Simulation summary

Q: What does PBEsol give for V,N-codoped polar orthorhombic HfO2 (Pca2₁) with V on 6.25% of cation sites and N on 3.12% of anion sites (stress-free, one quasi-random Hf30V2O62N2 cell)?
A: The mean static relative permittivity at constant strain is 24.9, the εa at fixed strain (static, long axis) is 22.0, the static relative permittivity εr along the b axis at constant strain is 26.6 and the clamped static relative permittivity along the polar axis c is 26.1.

Task: estimate the transition-state theory on ωB97M-V//r2SCAN+rVV10 result for the reaction O-H* + Hf(NMe2)4 → O-Hf(NMe2)3* + HNMe2 (Hf(NMe2)4 = tetrakis(dimethylamido)hafnium) at a full inhibitor layer of aniline (bound by aniline + OH* → C6H6N* + H2O; 4.5 per nm²), less one molecule per cell, on amorphous Al2O3 with 7.2 OH per nm² (1.11 nm² cell, gas at 10 Pa) (remark: not checked against measurements; from a constrained structure, not a true saddle; one patch of a glass that a learned potential made; the slab has a lower form; with estimated vibrations).
Answer: log10(k/s⁻¹) from the adsorbed state at 250 °C -29.4